Computed values

## RbKRuF$_{6}$ (rubidium potassium ruthenium fluoride) (P312, No. 149)
r2SCAN shifted to the HSE06 gap results
refractive index at 589 nm (across c): 1.48
refractive index at 589 nm (along c): 1.46

## Li$_{2}$PbTiO$_{4}$ (lithium lead titanium oxide) (Pmn2$_{1}$, No. 31)
DFT (r2SCAN) results
hole mass (along c): 0.92 m_e
hole mass (along a): 1.3 m_e
hole mass (along b): 13 m_e